r²SCAN+rVV10 predicts that the reaction Si-O + H2 → Si-H + H-O of one molecule with one Si-O bond in a-SiO2 after densification (at one 1.65 Å bond picked for a low transition state, with the attacked Si bonded to 4 O, and the leaving O to 2 Si at an angle of 123° to the bond) (remark: this method missed its lab check on reaction energies; the glass is a bond-switching model) has a free energy of reaction (each gas at 1 bar, 25 °C) of 0.83 eV, a free energy of reaction (each gas at 1 bar, 400 °C) of 1.28 eV and a free energy of reaction (each gas at 1 bar, 900 °C) of 1.89 eV.